Q: What does DFT (r2SCAN) give for heavily rhenium-doped ZnO (P63mc, 2.78% of the zinc replaced, 1.2×10²¹ dopant atoms/cm³) (q = 0 dopants in a periodic supercell, undoped-host r2SCAN lattice parameters, 1 site symmetry, scalar-relativistic) (remark: not checked against measurements; another form is close in energy, and other methods may prefer it)?
A: The mean energy of the minority-spin Re d level in the conduction band (above the valence band edge) is 3.42 eV, the bottom of the minority-spin Re d level in the conduction band (above the valence band edge) is 2.52 eV, the top of the minority-spin Re d level in the conduction band (above the valence band edge) is 4.56 eV, the filling of the minority-spin Re d level in the conduction band is 0.0 % and the share on Re of the minority-spin Re d level in the conduction band is 57 %.